Calculated properties

ZrSc5P6 (space group C2/m, no. 12), neutral Zr(Sc) defect (site 2 of 3), relative to the pure elements, supercell of 36 atoms; optB86b-vdW (remark: doubtful: it includes the strain energy of another functional's geometry); defect formation energy 0.19 eV
Cu2CaSb2O4Se2 (space group I4/mmm, no. 139), neutral Cu(Sb) defect, relative to the pure elements, supercell of 44 atoms; r2SCAN+D3(BJ); defect formation energy 3.09 eV
ordered W0.5Mo0.5C (space group Imm2, no. 44); r2SCAN+rVV10; energy of formation -0.23 eV per atom
Hf3NbAl2C2 (space group P3m1), (11-20) surface, 8.0 Å film; HISS (remark: doubtful: it includes the strain energy of another functional's geometry); surface energy 2.61 J/m²